Calculated properties

| crystal | symmetry | system | functional | result | expt. |
|---|---|---|---|---|---|
| cesium cyanide (CsCN) | No. 160 | - | r2SCAN+rVV10 | ΔE$_{f}$ -0.4 eV/atom | CsCN (Pm-3m): formation enthalpy -27 kcal/mol, or -0.39 eV/atom (298 K) |
| cadmium chromium sulfide thiospinel | - | - | PBEsol+DMFT at 600 K | magnetic-ion contribution to the states at the poorer edge of that gap 58 % | - |
| Be$_{2}$CrCl$_{6}$ | No. 12 | - | r2SCAN+rVV10 | net magnetic moment μ 0.0 Bohr magnetons per atom | - |
| MnCo$_{3}$NiAl$_{3}$ | No. 166 | - | GGA-PBE | net magnetic moment μ 0.6 Bohr magnetons per atom | - |
| LN-type zinc metastannate | - | - | r2SCAN meta-GGA | G-modulus 84 GPa; Young's modulus 221 GPa | - |
| KTaS$_{3}$ | No. 9 | element: K | PBEsol, harmonic | PBEsol frequency of the lowest zone-center optical mode (imaginary given as negative) 32 cm-1; PBEsol maximum zone-center phonon frequency without the nonanalytic term 454 cm-1; lowest phonon frequency at cell-doubling q-points (PBEsol, negative if imaginary) 22 cm-1; most negative phonon frequency (PBEsol, 0 if no imaginary modes) 0 cm-1; highest phonon frequency calculated with PBEsol 467 cm-1; PBEsol mean phonon frequency ⟨ω⟩ 181 cm-1 | - |
| Li$_{3}$AgI$_{4}$ | No. 31 | - | GGA-PBE | ΔE$_{f}$ -1.0 eV/atom | - |
| BeWN$_{2}$ | No. 186 | - | r2SCAN meta-GGA | B$_{0}$ 307 GPa | - |